Calculated properties

## trigonal Al2LaScO6 (space group P-3m1)
SevenNet-l3i5+D3(BJ) (machine-learned potential) results
lowest q = 0 optical phonon frequency ν_opt (minus sign if imaginary): 106.2 cm⁻¹

## hexagonal close-packed Sn
DFT-r2SCAN results
lowest q = 0 optical phonon frequency ν_opt (minus sign if imaginary): 18.98 cm⁻¹

## rhombohedral Al12PtCu (space group R-3)
EAM (force field) results
lowest q = 0 optical phonon frequency ν_opt (minus sign if imaginary): 82.38 cm⁻¹

## tetragonal Pd7Mo (space group I4/mmm)
PET-MAD-S 1.6 (machine-learned potential) results
lowest q = 0 optical phonon frequency ν_opt (minus sign if imaginary): 99.83 cm⁻¹

## triclinic CH7Ga3O (space group P-1)
r2SCAN+D3(BJ) results
lowest q = 0 optical phonon frequency ν_opt (minus sign if imaginary): 33.33 cm⁻¹

## monoclinic HgPb2STeSe (space group Cm)
DFT-PBEsol results
lowest q = 0 optical phonon frequency ν_opt (minus sign if imaginary): -50.46 cm⁻¹

## orthorhombic ZnMg3CsPAs2 (space group Pmm2)
GAM results
lowest q = 0 optical phonon frequency ν_opt (minus sign if imaginary): -40.85 cm⁻¹
absorption edge at α = 10 μm⁻¹: 2.222 eV
R(589 nm): 32.41 %
n at 589 nm: 3.604
extinction coefficient κ (λ = 589 nm): 0.364
n at 193 nm: 1.026

## Cu2TiN2 (space group P-3m1)
SevenNet-0 (machine-learned potential) results
lowest q = 0 optical phonon frequency ν_opt (minus sign if imaginary): -104.4 cm⁻¹

## CaZn3In (space group I4mm)
MACE-MPA-0 (machine-learned potential) results
lowest q = 0 optical phonon frequency ν_opt (minus sign if imaginary): 52.97 cm⁻¹

## monoclinic AuPTe2 (space group Pm)
rev-vdW-DF2 results
lowest q = 0 optical phonon frequency ν_opt (minus sign if imaginary): 41.75 cm⁻¹

## cubic GaFeMnV (space group F-43m)
DFT-PBEsol results
lowest q = 0 optical phonon frequency ν_opt (minus sign if imaginary): 210.4 cm⁻¹

## rhombohedral ZnCu2LiSc4 (space group R-3m)
DFT-PBEsol results
lowest q = 0 optical phonon frequency ν_opt (minus sign if imaginary): 78.88 cm⁻¹

## orthorhombic Ga2Nb5TiC2 (space group Amm2)
DFT-PBEsol results
lowest q = 0 optical phonon frequency ν_opt (minus sign if imaginary): 123.2 cm⁻¹

## trigonal Ag2SmLiP2 (space group P-3m1)
PET-OMat-S (machine-learned potential) results
lowest q = 0 optical phonon frequency ν_opt (minus sign if imaginary): 73.20 cm⁻¹

## Sr2InBi5 (space group I4/mmm)
DFT-PBEsol results
lowest q = 0 optical phonon frequency ν_opt (minus sign if imaginary): 24.95 cm⁻¹

## monoclinic ordered Mg0.5Cd0.25Zn0.25O (space group Pm)
DFT-PBEsol results
lowest q = 0 optical phonon frequency ν_opt (minus sign if imaginary): 72.27 cm⁻¹
one-third of the trace of the high-frequency dielectric tensor: 4.062
long-wavelength index of refraction (isotropic average): 2.015

## tetragonal Cr3Ti2Sc (space group P4/mmm)
SevenNet-l3i5 (machine-learned potential) results
remark: not the ground state
lowest q = 0 optical phonon frequency ν_opt (minus sign if imaginary): 73.51 cm⁻¹

## cubic Pt7Ta (space group Fm-3m)
PET-MAD-S 1.6 (machine-learned potential) results
lowest q = 0 optical phonon frequency ν_opt (minus sign if imaginary): 53.77 cm⁻¹

## Pb2CdSnSe4 (space group R-3m)
SevenNet-l3i5 (machine-learned potential) results
lowest q = 0 optical phonon frequency ν_opt (minus sign if imaginary): 32.72 cm⁻¹

## tetragonal CuAg3Co3Pt (space group P-4m2)
PET-OMat-S (machine-learned potential) results
lowest q = 0 optical phonon frequency ν_opt (minus sign if imaginary): 76.18 cm⁻¹

## orthorhombic BiIn3Au2Ni10 (space group Pmmm)
MACE-MPA-0 (machine-learned potential) results
lowest q = 0 optical phonon frequency ν_opt (minus sign if imaginary): 32.23 cm⁻¹

## monoclinic GdSbSO2 (space group Cm)
SevenNet-l3i5 (machine-learned potential) results
lowest q = 0 optical phonon frequency ν_opt (minus sign if imaginary): 51.90 cm⁻¹

## Ba2PdGa3 (space group Fmmm)
PET-OMat-S (machine-learned potential) results
lowest q = 0 optical phonon frequency ν_opt (minus sign if imaginary): 46.65 cm⁻¹

## CdZnSi2O6 (space group P3m1)
MACE-MPA-0 (machine-learned potential) results
lowest q = 0 optical phonon frequency ν_opt (minus sign if imaginary): 43.50 cm⁻¹

## tetragonal Ni3Co2Fe3Mn2 (space group P4/mmm)
PET-OMat-S (machine-learned potential) results
lowest q = 0 optical phonon frequency ν_opt (minus sign if imaginary): 69.45 cm⁻¹

## AgPt7 (space group R-3m)
SevenNet-l3i5 (machine-learned potential) results
lowest q = 0 optical phonon frequency ν_opt (minus sign if imaginary): 23.47 cm⁻¹

## orthorhombic RhFeZr2 (space group Cmmm)
MACE-MPA-0 (machine-learned potential) results
lowest q = 0 optical phonon frequency ν_opt (minus sign if imaginary): 81.89 cm⁻¹

## rhombohedral Mn5Ge (space group R32)
DFT-r2SCAN results
remark: not the ground state; doubtful
lowest q = 0 optical phonon frequency ν_opt (minus sign if imaginary): 121.1 cm⁻¹

## tetragonal Ga4Pb4GeS12 (space group P-42_1c), +2.4% biaxial strain parallel to (001)
DFT-r2SCAN results
lowest q = 0 optical phonon frequency ν_opt (minus sign if imaginary): 26.37 cm⁻¹

## tetragonal CO2 (space group P4_2/mnm), at p = 3 GPa
DFT (LDA) results
lowest q = 0 optical phonon frequency ν_opt (minus sign if imaginary): 153.1 cm⁻¹

## cubic Ru3Ge (space group Pm-3m)
DFT-PBEsol results
lowest q = 0 optical phonon frequency ν_opt (minus sign if imaginary): -89.03 cm⁻¹

## hexagonal In2CuPd (space group P-6m2)
DFT-PBEsol results
lowest q = 0 optical phonon frequency ν_opt (minus sign if imaginary): 72.92 cm⁻¹